{"formula": "GaN", "case": "manganese-lithium pair (Mn_Ga–Li_Ga), charge 0, spin 1, about Cs symmetry, nucleus: Mn with 4 N at 1.71 to 1.84 Å, part of the defect and with the most spin", "xc": "r2SCAN on HSE06 geometries", "remark": "not checked against measurements; the sign means little, as η is near 1", "quadrupole coupling eQVzz/h of ⁵⁵Mn [MHz]": 15.3}